We ran r2SCAN meta-GGA on a Ga atom (bonded to 4 O; 2.43 Å from the defect) at interstitial H (charge +1; as a hydroxyl; nearest metals In at 2.4 Å, In at 2.4 Å, Ga at 2.4 Å, Zn at 2.6 Å and Zn at 3.2 Å) in amorphous mixed oxide of indium, gallium and zinc in the atomic proportions 3:1:2 (remark: such values missed their lab check; a learned potential made the glass) and found that its quadrupole coupling C_Q of ⁷¹Ga is 10.6 MHz and its field-gradient asymmetry η is 0.65.
When a Ga atom (with a share of the trapped electrons; neighbours O at 1.90, 1.95 and 1.96 Å; nearest metal Ga at 2.57 Å; 1.74 Å from the defect) at an O vacancy holding one H (charge -1; as H on metal; the missing O was bonded to 3 Ga; nearest metals Ga at 1.6 Å, Ga at 1.7 Å, Ga at 2.2 Å, Ga at 3.2 Å and Ga at 3.3 Å) in amorphous gallium zinc oxide with an atomic Ga:Zn ratio of 5:1 is calculated with HSE06 on r²SCAN geometries (remark: such values missed their lab check; a learned potential made the glass; metals trap two of the electrons), the quadrupole coupling C_Q of ⁷¹Ga is -21.2 MHz and the field-gradient asymmetry η is 0.31.
We ran LAK on r²SCAN geometries on a Ga atom (bonded to 4 O at 1.81 to 1.88 Å) in amorphous Ga2O3 (a-Ga2O3) (defect-free quenched configuration #6) (remark: such values missed their lab check; a learned potential made the glass) and found that its quadrupole coupling C_Q of ⁷¹Ga is 13.6 MHz.
When a Ga atom (bonded to 5 O; 3.13 Å from the defect) at interstitial H (charge -1; as H on metal; nearest metals In at 1.8 Å, In at 1.9 Å, In at 2.8 Å, Ga at 3.1 Å and In at 3.5 Å) in amorphous mixed oxide of indium, gallium and zinc in the atomic proportions 5:1:6 is calculated with r2SCAN meta-GGA (remark: such values missed their lab check; a learned potential made the glass; usually not the lowest form at this charge; includes a lasting rearrangement of the glass), the quadrupole coupling C_Q of ⁷¹Ga is -8.9 MHz and the field-gradient asymmetry η is 0.74.
We ran HSE06 on r²SCAN geometries on a Ga atom (bonded to 4 O; 3.98 Å from the defect) at an O vacancy (charge 0; the missing O was bonded to 2 In, 1 Ga and 1 Zn; nearest metals Zn at 1.7 Å, Ga at 1.7 Å, In at 2.4 Å, In at 2.4 Å and Ga at 3.3 Å) in amorphous In-Ga-Zn oxide (In:Ga:Zn = 4:1:1) (remark: such values missed their lab check; a learned potential made the glass) and found that its quadrupole coupling C_Q of ⁷¹Ga is 9.8 MHz.
We ran LAK on r²SCAN geometries on a Ga atom (bonded to 4 O at 1.83 to 1.90 Å) in amorphous In-Ga oxide (In:Ga = 2:1) (defect-free, quenched sample 3) (remark: such values missed their lab check; a learned potential made the glass) and found that its quadrupole coupling C_Q of ⁷¹Ga is -18.0 MHz.
We ran HSE06 on r²SCAN geometries on a Ga atom (bonded to 4 O; 3.96 Å from the defect) at interstitial H (charge +1; as a hydroxyl; nearest metals Ga at 2.2 Å, In at 2.6 Å, In at 2.6 Å, In at 2.7 Å and In at 2.7 Å) in amorphous indium gallium oxide with an atomic In:Ga ratio of 3:1 (remark: such values missed their lab check; a learned potential made the glass) and found that its quadrupole coupling C_Q of ⁷¹Ga is -14.9 MHz.
We ran LAK on r²SCAN geometries on a Ga atom (bonded to 4 O; 3.72 Å from the defect) at an O vacancy holding one H (charge -1; as H on metal; the missing O was bonded to 1 In, 1 Ga and 2 Zn; nearest metals Ga at 1.8 Å, Zn at 2.1 Å, In at 2.4 Å, Zn at 2.7 Å and Ga at 3.2 Å) in amorphous In-Ga-Zn oxide (In:Ga:Zn = 3:2:1) (remark: such values missed their lab check; a learned potential made the glass; it may ionize in a larger cell; metals trap two of the electrons, and in HSE06 such forms are almost never as stable as charge +1) and found that its quadrupole coupling C_Q of ⁷¹Ga is 14.3 MHz.
When a Ga atom (with a share of the trapped electrons; neighbours O at 1.90, 1.97, 1.97 and 2.00 Å; nearest metal Ga at 2.91 Å; 1.83 Å from the defect) at an O vacancy (charge 0; the missing O was bonded to 1 In and 2 Ga; nearest metals In at 1.6 Å, Ga at 1.8 Å, Ga at 2.1 Å, In at 2.9 Å and In at 3.6 Å) in amorphous mixed oxide of indium, gallium and zinc in the atomic proportions 2:3:1 is calculated with HSE06 on r²SCAN geometries (remark: such values missed their lab check; a learned potential made the glass), the quadrupole coupling C_Q of ⁷¹Ga is 23.3 MHz and the field-gradient asymmetry η is 0.11.
We ran r²SCAN with semicore states on a Ga atom (bonded to 4 O at 1.82 to 1.89 Å) (the higher in coupling of 2 such) in amorphous In-Ga-Zn oxide (In:Ga:Zn = 1:3:6) (defect-free, quenched sample 7) (remark: such values missed their lab check; a learned potential made the glass) and found that its quadrupole coupling C_Q of ⁷¹Ga is 18.5 MHz.
We ran r2SCAN meta-GGA on a Ga atom (bonded to 4 O; 3.47 Å from the defect) at an O vacancy (charge 0; the missing O was bonded to 1 Ga and 2 Zn; nearest metals Zn at 1.3 Å, Ga at 1.6 Å, Zn at 1.7 Å, Zn at 3.4 Å and Ga at 3.5 Å) in amorphous gallium zinc oxide with an atomic Ga:Zn ratio of 1:2 (remark: such values missed their lab check; a learned potential made the glass) and found that its quadrupole coupling C_Q of ⁷¹Ga is -17.6 MHz and its field-gradient asymmetry η is 0.88.
We ran HSE06 on r²SCAN geometries on a Ga atom (bonded to 4 O; 3.46 Å from the defect) at an O vacancy with one H 2.9 Å away (charge -1; as H on metal; the missing O was bonded to 4 Ga; the metals nearest to the vacant site are Ga at 1.4 Å, Ga at 1.5 Å, Ga at 2.4 Å, Ga at 3.5 Å and Ga at 3.8 Å) in amorphous indium gallium oxide with an atomic In:Ga ratio of 1:5 (remark: such values missed their lab check; a learned potential made the glass; metals trap two of the electrons, and in HSE06 such forms are almost never as stable as charge +1) and found that its quadrupole coupling C_Q of ⁷¹Ga is 29.4 MHz.
We ran LAK on r²SCAN geometries on a Ga atom (bonded to 5 O; 3.83 Å from the defect) at an O vacancy holding one H (charge -1; as H on metal; the missing O was bonded to 2 In and 2 Zn; nearest metals In at 2.0 Å, Zn at 2.0 Å, In at 2.1 Å, Zn at 2.3 Å and Ga at 3.4 Å) in amorphous mixed oxide of indium, gallium and zinc in the atomic proportions 2:1:2 (remark: such values missed their lab check; a learned potential made the glass; it may ionize in a larger cell; metals trap two of the electrons, and in HSE06 such forms are almost never as stable as charge +1; the sign means little, as η is near 1) and found that its quadrupole coupling C_Q of ⁷¹Ga is -15.9 MHz.
We ran LAK on r²SCAN geometries on a Ga atom (bonded to 4 O at 1.83 to 1.84 Å) in amorphous In-Ga-Zn oxide (In:Ga:Zn = 1:2:1) (defect-free, quenched sample 6) (remark: such values missed their lab check; a learned potential made the glass) and found that its quadrupole coupling C_Q of ⁷¹Ga is 16.3 MHz.
When a Ga atom (bonded to 4 O at 1.85 to 1.92 Å) in amorphous In-Ga-Zn oxide (In:Ga:Zn = 1:3:2) (defect-free, quenched sample 8) is calculated with r²SCAN with semicore states (remark: such values missed their lab check; a learned potential made the glass), the quadrupole coupling C_Q of ⁷¹Ga is -18.0 MHz.
We ran r2SCAN meta-GGA on a Ga atom (bonded to 5 O; 3.92 Å from the defect) at an O vacancy with one H 2.1 Å away (charge -1; as H on metal; the missing O was bonded to 1 Ga and 2 Zn; the metals nearest to the vacant site are Zn at 1.4 Å, Ga at 1.6 Å, Zn at 2.8 Å, Zn at 3.4 Å and Zn at 3.6 Å) in amorphous InGaZnO4 (remark: such values missed their lab check; a learned potential made the glass; metals trap two of the electrons, and in HSE06 such forms are almost never as stable as charge +1) and found that its quadrupole coupling C_Q of ⁷¹Ga is 20.9 MHz and its field-gradient asymmetry η is 0.80.